Simulation summary

formula; space group; system; theory; work function [eV]
Ti4Sr4O11(111); Amm2, #38; 2 Ti termination above Sr2O5; r²SCAN; 3.02